Computed values

hexagonal Y-Rh-Bi compound YRhBi (P-62m, No. 189) / r²SCAN / single-crystal elastic constant C11 169 GPa / single-crystal elastic constant C12 85.4 GPa / single-crystal elastic constant C13 76.0 GPa / single-crystal elastic constant C33 139 GPa / single-crystal elastic constant C44 51.2 GPa
orthorhombic cesium beryllium fluoride CsBeF3 (Pnma, No. 62) / r²SCAN / single-crystal elastic constant C44 0.2 GPa / single-crystal elastic constant C55 7.3 GPa / single-crystal elastic constant C66 23.5 GPa
tetragonal Ag4OF2 (I4/mmm, No. 139) / r²SCAN (remark: elastically unstable) / single-crystal elastic constant C11 78.0 GPa / single-crystal elastic constant C12 62.1 GPa / single-crystal elastic constant C13 56.7 GPa / single-crystal elastic constant C33 103 GPa / single-crystal elastic constant C44 -3.1 GPa / single-crystal elastic constant C66 0.8 GPa
rhombohedral Zr-Co-Ga compound ZrCo4Ga3 (R-3m, No. 166) / r²SCAN / single-crystal elastic constant C11 278 GPa / single-crystal elastic constant C12 99.4 GPa / single-crystal elastic constant C13 110 GPa / single-crystal elastic constant C33 254 GPa / single-crystal elastic constant C44 72.0 GPa / single-crystal elastic constant C14 -11.8 GPa